Relaxed structures from a DFT study of Si on B's site at the As core of the 30° Shockley partial in BAs (F-43m)

They can include metastable forms and reference structures, such as a clean host or a free molecule. Learned potentials proposed many of the starting structures, and made any amorphous part.

The defect in the dipole's cell (As288B287Si, charge +1), relaxed in r2SCAN:
576
Lattice="18.0959 -16.6167 0.8433 17.1672 16.6167 -0.6945 0 0 13.5337" pbc="T T T"
As 10.564 7.966 -0.265
B 12.537 8.643 -0.168
B 24.26 8.631 -0.214
B 14.589 3.108 -0.055
As 14.534 5.179 -0.112
As 20.401 5.175 -0.093
B 16.489 5.865 -0.091
B 22.339 5.871 -0.139
As 16.467 7.936 -0.104
As 22.32 7.931 -0.148
B 18.422 8.619 -0.1
As 12.55 10.724 -0.147
As 18.422 10.688 -0.077
B 14.526 11.4 -0.085
B 20.374 11.368 -0.096
As 18.513 2.413 -0.019
B 20.448 3.108 -0.047
As 20.389 13.435 -0.039
As 14.571 13.474 -0.018
B 16.545 14.166 0.007
As 16.67 -0.352 0.089
B 12.828 0.337 0.085
B 18.598 0.342 0.067
B 22.657 -2.406 0.223
As 10.945 -0.386 0.167
B 10.951 -2.476 0.257
As 24.712 -5.848 0.379
B 9.059 -5.32 0.403
As 9.069 -3.306 0.402
As 26.689 -3.015 0.421
As 7.093 -5.944 0.496
B 26.685 -5.127 0.471
B 5.166 -2.517 0.621
B 28.709 -2.374 0.774
As 5.141 -0.435 0.9
B 3.296 0.358 0.854
As 34.768 -0.356 0.972
B 32.854 0.354 1.017
As 3.541 2.444 1.014
B 5.54 3.161 1.128
As 28.853 -0.295 1.154
As 5.59 5.23 1.177
B 29.115 3.183 1.295
As 29.141 5.231 1.322
B 7.588 5.871 1.328
B 25.254 5.908 1.441
As 25.242 7.954 1.449
B 9.572 8.669 1.392
As 9.664 2.377 1.512
As 27.182 2.52 1.485
As 11.574 5.178 1.499
As 23.324 5.19 1.54
As 13.521 7.948 1.541
As 21.438 2.419 1.645
B 11.623 3.098 1.569
B 23.362 3.125 1.582
As 17.474 5.174 1.611
B 13.538 5.87 1.56
B 19.421 5.862 1.599
As 19.398 7.928 1.587
B 15.487 8.63 1.583
B 21.345 8.613 1.556
As 15.494 10.705 1.608
As 21.342 10.674 1.576
B 17.457 11.39 1.626
B 21.536 0.349 1.728
As 15.583 2.413 1.663
B 17.526 3.104 1.66
As 17.492 13.463 1.688
B 19.449 14.159 1.68
B 17.748 -13.472 1.846
As 8.106 -0.572 1.763
As 13.764 -0.362 1.81
As 19.604 -0.349 1.761
As 25.399 -0.295 1.752
B 9.913 0.319 1.808
B 15.69 0.343 1.774
As 15.79 -14.172 1.854
As 17.797 -11.4 1.907
B 19.759 -10.709 1.925
As 19.779 -8.633 1.95
B 15.867 -7.944 1.945
As 15.854 -5.877 1.934
B 17.799 -5.184 1.922
As 17.756 -3.113 1.873
B 13.847 -2.434 1.887
B 19.7 -2.419 1.87
B 13.915 -10.699 1.957
As 13.922 -8.637 1.976
B 21.743 -7.943 1.994
As 21.738 -5.866 1.974
B 11.95 -5.215 1.99
B 23.701 -5.17 2.036
As 11.923 -3.148 1.952
As 23.669 -3.091 1.965
B 25.622 -2.357 2.021
As 25.699 -8.648 2.143
B 10.027 -7.989 2.078
As 10.023 -5.942 2.087
B 8.071 -2.58 2.073
As 27.681 -5.849 2.208
B 6.122 -5.272 2.215
B 27.168 0.569 2.172
As 6.136 -3.225 2.259
B 29.667 -5.19 2.376
As 29.706 -3.111 2.45
B 31.71 -2.44 2.526
As 2.347 -0.36 2.522
B 6.36 0.319 2.45
B 0.441 0.354 2.56
As 31.902 -0.355 2.695
B 30.026 0.349 2.774
As 6.559 2.396 2.783
As 30.08 2.452 2.927
B 28.17 5.918 3.035
B 8.585 3.037 3.102
B 26.209 3.284 3.137
As 8.583 5.147 3.063
As 26.21 5.286 3.13
As 10.557 7.957 3.119
B 10.561 5.858 3.154
B 22.346 5.869 3.244
As 22.324 7.93 3.235
B 12.532 8.64 3.218
B 24.269 8.617 3.171
As 12.544 10.725 3.24
As 12.629 2.404 3.309
As 24.328 2.456 3.278
B 14.581 3.104 3.331
B 20.455 3.106 3.336
As 14.53 5.177 3.272
As 20.406 5.174 3.29
B 16.487 5.864 3.293
As 16.467 7.936 3.279
B 18.423 8.623 3.283
As 18.428 10.694 3.305
B 14.521 11.399 3.303
B 20.383 11.381 3.285
As 20.414 13.454 3.338
B 18.62 0.343 3.447
B 24.363 0.367 3.39
As 18.52 2.413 3.363
As 14.561 13.475 3.373
B 16.534 14.167 3.397
As 18.696 -14.172 3.528
As 16.689 -0.351 3.469
As 22.479 -0.337 3.459
B 12.749 0.334 3.482
B 14.848 -13.464 3.574
B 20.674 -13.47 3.556
As 14.88 -11.396 3.628
As 20.73 -11.396 3.62
B 16.83 -10.705 3.609
As 16.843 -8.635 3.632
B 18.796 -7.944 3.637
As 18.786 -5.873 3.624
B 14.873 -5.191 3.626
B 20.739 -5.182 3.646
As 14.833 -3.123 3.58
As 20.697 -3.111 3.588
B 10.931 -2.46 3.641
B 16.768 -2.423 3.553
B 22.643 -2.406 3.611
As 10.817 -0.394 3.559
B 22.703 -10.702 3.693
As 11.008 -8.656 3.744
As 22.731 -8.624 3.707
B 12.947 -7.953 3.679
As 12.936 -5.892 3.67
B 24.708 -7.944 3.8
As 24.714 -5.849 3.763
B 9.031 -5.247 3.788
As 9.021 -3.179 3.788
As 26.703 -3.029 3.798
As 7.094 -5.946 3.882
B 26.691 -5.134 3.852
B 5.205 -2.485 3.989
B 27.229 0.564 3.996
B 28.736 -2.391 4.136
As 5.34 -0.395 4.12
B 3.408 0.345 4.185
As 34.733 -0.355 4.386
As 28.985 -0.319 4.415
B 32.817 0.353 4.434
As 3.557 2.432 4.386
B 5.555 3.113 4.464
As 5.599 5.197 4.54
B 29.134 3.191 4.645
As 27.214 2.512 4.716
As 29.147 5.235 4.695
B 7.585 5.86 4.705
B 9.568 8.665 4.777
As 9.628 2.358 4.894
As 11.563 5.167 4.883
As 23.322 5.191 4.932
B 13.531 5.863 4.943
B 25.253 5.909 4.854
As 13.519 7.942 4.924
As 25.243 7.953 4.851
B 21.343 8.613 4.938
As 25.526 -0.28 5.012
As 15.585 2.413 5.043
As 21.434 2.42 5.038
B 11.601 3.085 4.952
B 17.527 3.104 5.041
B 23.357 3.127 4.973
As 17.475 5.173 4.992
B 19.421 5.861 4.98
As 19.397 7.928 4.969
B 15.486 8.626 4.966
As 15.496 10.701 4.989
As 21.339 10.674 4.959
B 17.46 11.389 5.006
B 15.694 0.342 5.14
B 21.517 0.348 5.137
As 17.499 13.463 5.065
B 19.459 14.159 5.054
As 15.781 -14.172 5.246
B 17.742 -13.469 5.236
As 13.771 -0.361 5.168
As 19.594 -0.349 5.164
B 9.802 0.302 5.247
As 17.793 -11.398 5.293
B 13.918 -10.696 5.337
B 19.756 -10.705 5.312
As 19.779 -8.63 5.335
B 15.868 -7.943 5.329
As 15.854 -5.877 5.318
B 17.798 -5.184 5.307
As 11.922 -3.147 5.325
As 17.755 -3.114 5.259
As 23.682 -3.078 5.344
B 13.846 -2.433 5.263
B 19.697 -2.419 5.257
As 13.924 -8.636 5.359
B 10.026 -7.987 5.449
B 21.743 -7.937 5.38
As 10.023 -5.939 5.447
As 21.741 -5.86 5.359
B 11.951 -5.214 5.367
B 23.708 -5.162 5.418
B 25.647 -2.344 5.385
As 25.697 -8.656 5.525
B 8.045 -2.568 5.542
As 27.676 -5.85 5.595
B 6.115 -5.27 5.598
As 6.119 -3.221 5.645
B 29.659 -5.186 5.766
As 29.692 -3.102 5.846
B 6.24 0.339 5.845
B 31.688 -2.433 5.918
As 8.039 -0.563 5.904
As 2.405 -0.362 5.861
B 0.488 0.352 5.914
As 31.796 -0.341 6.11
B 29.851 0.383 6.198
As 6.532 2.402 6.165
As 30.03 2.464 6.317
As 8.577 5.144 6.446
B 28.176 5.905 6.416
B 8.57 3.037 6.484
B 26.271 3.114 6.51
As 26.245 5.196 6.507
B 10.556 5.855 6.537
As 10.556 7.953 6.501
B 22.339 5.87 6.628
As 22.32 7.93 6.617
B 12.531 8.636 6.599
B 24.261 8.627 6.551
As 12.546 10.72 6.619
B 24.514 0.38 6.739
As 12.635 2.404 6.686
As 18.513 2.412 6.747
As 24.35 2.439 6.653
B 14.584 3.106 6.711
B 20.448 3.108 6.72
As 14.531 5.178 6.654
As 20.401 5.174 6.673
B 16.487 5.864 6.675
As 16.467 7.936 6.662
B 18.422 8.621 6.666
As 18.424 10.691 6.688
B 14.523 11.397 6.681
B 20.377 11.376 6.668
As 20.399 13.448 6.721
As 14.568 13.472 6.748
As 22.561 -0.337 6.82
B 12.805 0.333 6.844
B 18.598 0.342 6.833
B 16.542 14.166 6.772
As 18.708 -14.174 6.904
B 20.682 -13.475 6.929
B 16.762 -2.423 6.936
As 10.912 -0.388 6.918
As 16.67 -0.352 6.854
B 14.823 -13.469 6.962
As 14.871 -11.398 7.013
As 20.734 -11.401 6.998
B 16.824 -10.706 6.994
As 16.841 -8.635 7.016
B 18.796 -7.943 7.021
As 18.787 -5.871 7.007
B 14.868 -5.191 7.009
B 20.742 -5.177 7.029
As 14.827 -3.122 6.963
As 20.703 -3.105 6.97
B 10.944 -2.473 7.021
B 22.657 -2.406 6.99
B 22.71 -10.72 7.062
As 11.002 -8.656 7.125
As 22.734 -8.634 7.084
B 12.944 -7.956 7.062
As 12.93 -5.893 7.053
As 24.712 -5.85 7.147
B 24.708 -7.948 7.181
B 9.055 -5.31 7.164
B 26.684 -5.128 7.238
As 9.058 -3.289 7.157
As 26.688 -3.016 7.188
As 7.095 -5.95 7.258
B 5.175 -2.483 7.364
B 28.708 -2.374 7.541
As 5.22 -0.375 7.475
B 3.336 0.352 7.588
As 34.759 -0.356 7.732
B 32.847 0.354 7.781
As 3.543 2.437 7.773
B 5.547 3.118 7.849
As 28.852 -0.296 7.922
As 5.594 5.198 7.923
B 29.115 3.184 8.062
As 29.14 5.231 8.089
B 7.582 5.859 8.088
B 25.254 5.907 8.209
As 25.242 7.954 8.215
B 9.569 8.664 8.158
As 9.654 2.366 8.267
As 27.182 2.52 8.253
B 11.615 3.093 8.333
B 23.362 3.125 8.349
As 11.569 5.172 8.263
As 23.324 5.19 8.306
B 13.534 5.867 8.326
As 13.519 7.945 8.307
B 15.485 8.628 8.349
B 21.344 8.612 8.321
As 21.341 10.672 8.338
As 15.582 2.412 8.428
As 21.438 2.42 8.412
B 17.525 3.104 8.426
As 17.474 5.173 8.377
B 19.42 5.861 8.365
As 19.397 7.927 8.353
As 15.493 10.703 8.374
B 17.456 11.388 8.39
B 19.447 14.155 8.438
As 8.099 -0.574 8.504
As 19.604 -0.348 8.528
As 25.399 -0.295 8.519
B 15.688 0.342 8.535
B 21.535 0.349 8.495
As 17.491 13.462 8.451
As 15.789 -14.172 8.62
B 17.746 -13.47 8.61
As 17.756 -3.113 8.64
B 19.699 -2.419 8.637
As 13.761 -0.362 8.566
B 9.908 0.313 8.576
As 17.795 -11.399 8.673
B 13.915 -10.699 8.724
B 19.757 -10.708 8.69
As 13.921 -8.637 8.742
As 19.778 -8.633 8.716
B 15.866 -7.944 8.712
As 15.853 -5.877 8.7
As 21.737 -5.865 8.74
B 17.799 -5.183 8.689
As 11.922 -3.148 8.712
As 23.669 -3.09 8.732
B 13.846 -2.433 8.651
B 10.027 -7.989 8.841
B 21.741 -7.941 8.757
As 10.023 -5.942 8.845
B 11.95 -5.215 8.755
B 23.701 -5.169 8.802
B 8.071 -2.58 8.841
B 25.621 -2.357 8.788
As 25.697 -8.656 8.907
B 27.168 0.569 8.941
As 27.679 -5.852 8.975
B 6.121 -5.275 8.97
As 6.134 -3.229 8.995
B 29.666 -5.193 9.143
B 6.344 0.319 9.117
As 29.706 -3.112 9.217
As 2.346 -0.363 9.249
B 31.709 -2.441 9.292
B 0.441 0.353 9.308
As 31.902 -0.355 9.461
B 30.026 0.349 9.542
As 6.558 2.389 9.531
As 30.081 2.452 9.694
As 8.582 5.143 9.825
B 28.17 5.918 9.802
B 8.584 3.031 9.862
B 26.209 3.284 9.905
As 26.209 5.287 9.898
B 10.56 5.856 9.919
As 10.557 7.955 9.885
B 24.268 8.619 9.937
As 24.328 2.456 10.045
As 14.53 5.176 10.037
B 22.346 5.869 10.011
As 16.466 7.934 10.045
As 22.323 7.93 10.001
B 12.532 8.639 9.984
B 18.421 8.619 10.048
As 12.544 10.724 10.006
B 20.377 11.367 10.048
As 12.63 2.403 10.072
As 18.52 2.413 10.129
B 14.582 3.104 10.096
B 20.455 3.106 10.102
As 20.406 5.174 10.056
B 16.486 5.863 10.059
As 18.423 10.688 10.07
B 14.521 11.399 10.069
As 20.399 13.434 10.098
As 14.563 13.474 10.14
As 16.688 -0.351 10.233
As 22.479 -0.337 10.226
B 12.762 0.334 10.242
B 18.62 0.343 10.212
B 24.363 0.367 10.158
B 16.537 14.165 10.162
As 18.696 -14.174 10.291
B 14.848 -13.464 10.341
B 20.674 -13.472 10.312
As 14.833 -3.122 10.346
B 16.767 -2.422 10.319
As 10.841 -0.396 10.31
As 14.88 -11.396 10.395
As 20.729 -11.397 10.382
B 16.83 -10.705 10.376
B 22.702 -10.705 10.437
As 16.843 -8.635 10.399
B 12.947 -7.953 10.446
B 18.796 -7.944 10.404
As 12.936 -5.892 10.436
As 18.785 -5.873 10.391
B 14.873 -5.19 10.392
B 20.739 -5.182 10.412
As 20.696 -3.111 10.355
B 10.937 -2.464 10.407
B 22.643 -2.406 10.377
As 11.008 -8.656 10.509
As 22.73 -8.626 10.463
As 24.714 -5.849 10.528
B 9.035 -5.257 10.549
As 9.032 -3.197 10.538
B 24.707 -7.945 10.562
As 7.092 -5.941 10.644
B 26.691 -5.134 10.618
As 26.703 -3.03 10.565
B 5.19 -2.537 10.723
As 5.244 -0.467 10.683
B 27.229 0.564 10.764
B 28.737 -2.391 10.902
B 3.365 0.342 10.923
As 34.743 -0.357 11.146
As 3.553 2.433 11.148
As 28.986 -0.319 11.182
B 32.823 0.352 11.199
B 5.55 3.144 11.203
As 5.592 5.222 11.289
B 29.134 3.192 11.412
As 27.214 2.512 11.483
As 29.147 5.236 11.462
B 7.588 5.867 11.466
B 9.571 8.669 11.542
As 11.569 5.172 11.648
B 25.252 5.911 11.621
As 25.242 7.956 11.618
As 9.641 2.363 11.658
B 11.612 3.089 11.719
B 23.357 3.127 11.74
As 23.321 5.192 11.699
B 13.535 5.865 11.709
B 19.421 5.861 11.747
As 13.521 7.944 11.69
As 19.397 7.927 11.736
B 15.487 8.627 11.732
B 21.344 8.613 11.705
As 21.338 10.673 11.726
As 25.526 -0.28 11.779
As 15.586 2.413 11.809
As 21.433 2.42 11.805
B 17.528 3.104 11.808
As 17.475 5.174 11.759
As 15.497 10.701 11.756
B 17.461 11.387 11.773
As 17.499 13.461 11.833
B 19.462 14.15 11.821
As 13.778 -0.361 11.934
As 19.593 -0.349 11.931
B 15.699 0.342 11.907
B 21.516 0.348 11.904
As 15.783 -14.173 12.013
B 17.744 -13.472 12.002
As 17.754 -3.114 12.025
B 13.85 -2.433 12.03
B 19.696 -2.42 12.024
B 9.878 0.311 12.007
As 17.794 -11.4 12.059
B 13.919 -10.696 12.104
B 19.757 -10.707 12.076
As 13.923 -8.635 12.126
As 19.779 -8.631 12.1
B 15.868 -7.943 12.096
B 21.744 -7.94 12.142
As 15.853 -5.877 12.085
As 21.742 -5.862 12.124
B 11.952 -5.215 12.134
B 17.798 -5.184 12.074
As 11.927 -3.148 12.092
As 23.682 -3.079 12.11
B 10.027 -7.989 12.216
As 10.024 -5.943 12.213
B 23.708 -5.163 12.183
B 25.647 -2.344 12.151
As 25.698 -8.65 12.288
B 8.068 -2.618 12.297
As 27.677 -5.848 12.361
B 6.114 -5.265 12.365
As 6.118 -3.21 12.408
B 29.661 -5.185 12.532
As 29.694 -3.101 12.612
As 8.192 -0.636 12.636
As 2.408 -0.372 12.63
Si 6.202 0.383 12.588
B 31.691 -2.433 12.684
B 0.493 0.349 12.682
As 31.803 -0.342 12.876
B 29.855 0.383 12.964
As 6.575 2.62 12.969
As 30.031 2.464 13.084
As 8.6 5.183 13.215
B 28.176 5.906 13.183
B 8.632 3.088 13.264
B 26.271 3.114 13.276
As 26.244 5.196 13.274
B 10.574 5.875 13.305
As 24.35 2.439 13.42
B 24.514 0.38 13.505
As 12.642 2.406 13.456
As 22.561 -0.337 13.586
As 18.709 -14.176 13.672
B 14.825 -13.47 13.728
B 20.682 -13.477 13.696
As 14.828 -3.122 13.731
As 20.703 -3.106 13.736
B 16.762 -2.423 13.704
As 14.872 -11.399 13.78
As 20.735 -11.4 13.765
B 16.826 -10.708 13.761
B 22.709 -10.715 13.829
As 16.842 -8.636 13.783
B 12.944 -7.956 13.83
B 18.797 -7.944 13.788
As 12.93 -5.893 13.821
As 18.788 -5.871 13.774
B 14.868 -5.191 13.776
B 20.743 -5.179 13.795
As 11.002 -8.656 13.894
As 22.733 -8.63 13.85
B 24.709 -7.946 13.947
